{"formula": "CoNiCuAl3", "sg": "Pm, no. 6", "case": "-2.25% biaxial strain in the (010) plane", "xc": "PBEsol", "computed band gap [eV]": 0.00}